With HSE06, we obtain for Ag2PdPtS4 (P2/m) a total magnetic moment per atom of 0.00 μB per atom.
With r²SCAN, of the electrons alone, at long wavelengths, we obtain for TlYO3 (P63cm) a Δn of 0.143 and a refractive index (RI) of 2.214.
With r²SCAN, we obtain for CoCuAl3 (P-3m1) a V/N of 13.9 Å³ per atom.
With r²SCAN+rVV10, we obtain for ScSnS3 (R3) a ρ of 3.84 g/cc and an E_coh per atom of 4.65 eV per atom.
With r²SCAN, we obtain for TaOsZnAl (F-43m) (temperature: 300) a lattice contribution to the thermal conductivity at 300 K, maximized over direction (Boltzmann equation, r2SCAN functional) of 5.67 W m⁻¹ K⁻¹, a Tr(κL)/3 of the isotopically pure material at 300 K (BTE, r2SCAN functional) of 5.71 W m⁻¹ K⁻¹, a four-phonon contribution to the total scattering rate of heat-carrying phonons at 300 K (BTE, r2SCAN) of 9.7 %, a phonon mean free path at which the normalized cumulative κL reaches 0.5 (BTE with r2SCAN, T = 300 K) of 25.9 nm, a r2SCAN phonon thermal conductivity in the a direction at 300 K from Boltzmann transport theory of 5.67 W m⁻¹ K⁻¹ and a lattice thermal conductivity along the b axis at 300 K (BTE, r2SCAN) of 5.67 W m⁻¹ K⁻¹.
With r²SCAN+U, we obtain for FeNbO4 (iron orthoniobate) (P21212) a ρ of 5.36 g/cc and an E_hull (compound itself excluded from the hull) of 40 meV/atom.
Calculations on Sc3Hf4Ir4Pt3Sb7 (Imm2) with r²SCAN yield an enthalpy of formation of -1.15 eV per atom.
With OFR2, we obtain for cubic Mn3Ga (Fm-3m) a total magnetic moment per atom of 0.00 μB per atom. When Mn3Ga (cubic D0_3, Fm-3m) is measured, the saturation moment per atom is 0.133 μB (film, 300 K, on V-buffered MgO, possible atomic disorder).
Calculations on Y2Ag6O2Br7Cl (P4mm) with r²SCAN yield a shear modulus μ of 14 GPa and a modulus of elasticity in tension of 38 GPa.
With HSE06, we obtain for AlSiP (P3m1) a Nv*K* for holes (HSE06) of 2.0, a smallest principal hole effective mass (HSE06) of 0.41 m_0, a maximum effective mass of holes over all directions with the HSE06 hybrid functional of 3.82 m_0, a minimum vertical separation between the two highest valence bands near the VBM (HSE06) of 0.03 eV, an assured Nv*K* for holes (HSE06) of 2.0 and an assured DOS mass md* for holes from HSE06 of 0.91 m_0.
Calculations on 2H-CuFeO2 (P63/mmc) (gap: HSE06, wavelength: 589, thickness: 30) with r²SCAN+U yield a computed EP at the smallest direct gap of 0.06 eV.
Calculations on Fe2TiSi (Fm-3m) (temperature: 300) with Boltzmann equation in r²SCAN yield an orientation-averaged phonon thermal conductivity at 300 K from r²SCAN Boltzmann transport calculations of 78.60 W m⁻¹ K⁻¹, a minimum over directions of the lattice thermal conductivity κl at 300 K from r2SCAN Boltzmann transport of 78.60 W m⁻¹ K⁻¹, a lattice thermal conductivity anisotropy ratio κ_max/κ_min at 300 K (BTE, r2SCAN) of 1.00, a mean fractional phonon linewidth at T = 300 K from r²SCAN Boltzmann transport calculations of 0.10 % and an off-diagonal fraction κOD/κL at 300 K (BTE, r2SCAN) of 0.00 %.
With r²SCAN+U, we obtain for TaV2O6 (P41) an enthalpy of formation of -2.79 eV per atom.
Calculations on Mg3VO4 (P2/c) with r²SCAN+U yield a r2SCAN+U BTE phonon MFP at 50% thermal conductivity accumulation at 300 K of 48.1 nm and a four-phonon contribution to the total scattering rate of heat-carrying phonons at 300 K (BTE, r2SCAN+U) of 5.5 %.
With rev-vdW-DF2, we obtain for ZrMo6O20 (C2) an enthalpy of formation of -2.20 eV per atom.
Calculations on niningerite (magnesium sulphide) (temperature: 300) with r²SCAN+rVV10 yield a lattice contribution to the thermal conductivity at 300 K, maximized over direction (Boltzmann equation, r2SCAN functional) of 19.05 W m⁻¹ K⁻¹, a Tr(κL)/3 of the isotopically pure material at 300 K (BTE, r2SCAN functional) of 20.17 W m⁻¹ K⁻¹, a four-phonon contribution to the total scattering rate of heat-carrying phonons at 300 K (BTE, r2SCAN) of 20.3 %, a phonon mean free path at which the normalized cumulative κL reaches 0.5 (BTE with r2SCAN, T = 300 K) of 20.4 nm, a r2SCAN phonon thermal conductivity in the a direction at 300 K from Boltzmann transport theory of 19.05 W m⁻¹ K⁻¹ and a lattice thermal conductivity along the b axis at 300 K (BTE, r2SCAN) of 19.05 W m⁻¹ K⁻¹.